First-principles data

indium gallium oxide (amorphous, 1 In per 5 Ga), Ga atom (bonded to 5 O; 3.03 Å from the defect) at interstitial H (charge -1; as H on metal; nearest metals In at 1.8 Å, Ga at 2.5 Å, Ga at 2.7 Å, Ga at 2.9 Å and Ga at 3.0 Å) by HSE06 on r2SCAN geometries (remark: such values missed their lab check; a learned potential made the glass; usually not the lowest form at this charge) → gallium-71 quadrupolar coupling C_Q -17.9 MHz
amorphous Ga-Zn oxide (Ga:Zn = 2:1), Ga atom (bonded to 4 O at 1.82 to 1.90 Å) (the lower in coupling of 2 such), defect-free, quenched sample 4 by r2SCAN with semicore states (remark: such values missed their lab check; a learned potential made the glass) → gallium-71 quadrupolar coupling C_Q -18.0 MHz
amorphous Ga2O3 (a-Ga2O3), Ga atom (bonded to 5 O; to 4 O without the defect; 2.85 Å from the defect) at interstitial H (charge -1; as a hydroxyl; nearest metals Ga at 2.4 Å, Ga at 2.5 Å, Ga at 2.6 Å, Ga at 2.6 Å and Ga at 2.9 Å) by LAK on r2SCAN geometries (remark: such values missed their lab check; a learned potential made the glass; metals trap two of the electrons; includes a lasting rearrangement of the glass; the sign means little, as η is near 1) → gallium-71 quadrupolar coupling C_Q 8.0 MHz
amorphous In-Ga-Zn oxide (In:Ga:Zn = 1:4:1), Ga atom (bonded to 4 O; 2.47 Å from the defect) at interstitial H (charge -1; as a hydroxyl; nearest metals Ga at 2.5 Å, Ga at 2.7 Å, In at 2.7 Å, In at 2.7 Å and Zn at 2.8 Å) by DFT (r2SCAN) (remark: such values missed their lab check; a learned potential made the glass; metals trap two of the electrons, and in HSE06 such forms are almost never as stable as charge +1; includes a lasting rearrangement of the glass) → gallium-71 quadrupolar coupling C_Q 10.7 MHz, electric-field-gradient (EFG) asymmetry η 0.55
indium gallium oxide (amorphous, 1 In per 2 Ga), Ga atom (bonded to 4 O; 3.52 Å from the defect) at interstitial H (charge +1; as a hydroxyl; nearest metals Ga at 2.4 Å, In at 2.6 Å, In at 2.7 Å, In at 3.0 Å and Ga at 3.1 Å) by LAK on r2SCAN geometries (remark: such values missed their lab check; a learned potential made the glass) → gallium-71 quadrupolar coupling C_Q -8.2 MHz
gallium zinc oxide (amorphous, 5 Ga per 1 Zn), Ga atom (neighbours O at 1.83, 1.84 and 1.91 Å; H at 1.55 Å; nearest metal Ga at 2.98 Å; 1.55 Å from the defect) at interstitial H (charge -1; as H on metal; nearest metals Ga at 1.6 Å, Zn at 2.2 Å, Zn at 2.8 Å, Ga at 2.9 Å and Ga at 3.0 Å) by DFT (r2SCAN) (remark: such values missed their lab check; a learned potential made the glass; usually not the lowest form at this charge) → gallium-71 quadrupolar coupling C_Q -18.9 MHz, electric-field-gradient (EFG) asymmetry η 0.77
amorphous In-Ga oxide (In:Ga = 1:1), Ga atom (bonded to 4 O; 2.57 Å from the defect) at interstitial H (charge -1; as H on metal; nearest metals Ga at 1.5 Å, Ga at 2.6 Å, Ga at 2.9 Å, In at 2.9 Å and Ga at 3.0 Å) by DFT (r2SCAN) (remark: such values missed their lab check; a learned potential made the glass; usually not the lowest form at this charge; includes a lasting rearrangement of the glass) → gallium-71 quadrupolar coupling C_Q 35.1 MHz, electric-field-gradient (EFG) asymmetry η 0.21
gallium zinc oxide (amorphous, 1 Ga per 1 Zn), Ga atom (bonded to 5 O; 2.49 Å from the defect) at interstitial H (charge -1; as a hydroxyl; nearest metals Zn at 2.4 Å, Ga at 2.5 Å, Ga at 2.6 Å, Zn at 2.7 Å and Ga at 3.0 Å) by LAK on r2SCAN geometries (remark: such values missed their lab check; a learned potential made the glass; metals trap two of the electrons; includes a lasting rearrangement of the glass; the sign means little, as η is near 1) → gallium-71 quadrupolar coupling C_Q 14.7 MHz